Calculations on GeO2 [I-4m2] (at T = 600 K) with r²SCAN yield a median velocity of phonons carrying heat along the best-conducting direction of 2.5 km/s. With r²SCAN+rVV10, we obtain for MgS2O6F2 [P-3] (at T = 300 K) a median velocity of phonons carrying heat along the best-conducting direction of 2.0 km/s and a τ_median of heat carriers along the axis of largest κ of 3.2 ps. Calculations on HfTa(PO4)3 [R3c] (at T = 300 K) with r²SCAN yield a median v_g (heat carriers) of 2.6 km/s. With r²SCAN+rVV10, we obtain for PdS2O6F2 [P-3] (at T = 300 K) a median velocity of phonons carrying heat along the best-conducting direction of 1.7 km/s and a τ_median of heat carriers along the axis of largest κ of 6.0 ps. With r²SCAN, we obtain for O-form P2O5 (at T = 300 K) a median v_g (heat carriers) of 2.7 km/s. Calculations on CuC4N2H4Cl2 [C2/m] (at 300 K) with r²SCAN+rVV10 yield a median velocity of phonons carrying heat along the best-conducting direction of 2.3 km/s and a τ_median of heat carriers along the axis of largest κ of 2.5 ps. Calculations on Li2C2N8·2H2O [P-1] (at T = 300 K) with r²SCAN+rVV10 yield a median speed of heat-carrying phonons along the lowest-κ direction of 1.7 km/s and a median relaxation time of heat-carrying phonons along the lowest-κ direction of 8.3 ps. Calculations on RbPbPS4 [P212121] (at 300 K) with r²SCAN+rVV10 yield a median velocity of phonons carrying heat along the best-conducting direction of 1.2 km/s. With r²SCAN, we obtain for alpha-EuB2O4 (at T = 300 K) a median speed of heat-carrying phonons along the lowest-κ direction of 1.6 km/s. Calculations on GeVO4 [I-4] (at T = 600 K) with r²SCAN+U yield a median v_g (heat carriers) of 2.7 km/s. Calculations on RbLi2Ga2(BO3)3 [P2/c] (at T = 300 K) with r²SCAN yield a median velocity of phonons carrying heat along the best-conducting direction of 1.7 km/s. Calculations on MgZrWO6 [P42nm] (at 300 K) with r²SCAN yield a median v_g (heat carriers) of 3.1 km/s. With r²SCAN, we obtain for RbZn(HSeO3)2Br [P2/c] (at T = 300 K) a median speed of heat-carrying phonons along the lowest-κ direction of 1.1 km/s and a median relaxation time of heat-carrying phonons along the lowest-κ direction of 7.8 ps. With r²SCAN, we obtain for KNaAl2O(AsO4)2 [Pnma] (at 300 K) a median velocity of phonons carrying heat along the best-conducting direction of 1.8 km/s and a τ_median of heat carriers along the axis of largest κ of 0.60 ps. Calculations on C6H4Cl2N2NiO [P2/c] (at T = 300 K) with r²SCAN+rVV10 yield a median speed of heat-carrying phonons along the lowest-κ direction of 1.5 km/s and a median relaxation time of heat-carrying phonons along the lowest-κ direction of 12 ps. Calculations on Se2S [P1] (at T = 300 K) with r²SCAN+rVV10 yield a median v_g (heat carriers) of 1.2 km/s. With r²SCAN, we obtain for cuprorivaite (CaCuSi4O10) (at T = 300 K) a median speed of heat-carrying phonons along the lowest-κ direction of 1.8 km/s and a median relaxation time of heat-carrying phonons along the lowest-κ direction of 2.2 ps. With r²SCAN, we obtain for Ba3Ta6Si4O26 [P-62m] (at 600 K) a median v_g (heat carriers) of 2.5 km/s. With r²SCAN, we obtain for RaPbSi2O6 [Cmcm] (at 300 K) a median speed of heat-carrying phonons along the lowest-κ direction of 1.6 km/s. With r²SCAN+U, we obtain for CaMnTi(PO4)3 [Cc] (at 300 K) a median v_g (heat carriers) of 2.7 km/s. Calculations on Y2Co(SO4)2(TeO3)2 [P-1] (at 300 K) with r²SCAN+U yield a median velocity of phonons carrying heat along the best-conducting direction of 2.0 km/s and a τ_median of heat carriers along the axis of largest κ of 6.4 ps. With r²SCAN+rVV10, we obtain for botallackite (Cu2(OH)3Cl) (at T = 300 K) a median speed of heat-carrying phonons along the lowest-κ direction of 1.7 km/s and a median relaxation time of heat-carrying phonons along the lowest-κ direction of 16 ps. With r²SCAN, we obtain for LuNbO4 [C2/m] (at 600 K) a median speed of heat-carrying phonons along the lowest-κ direction of 1.9 km/s and a median relaxation time of heat-carrying phonons along the lowest-κ direction of 2.1 ps.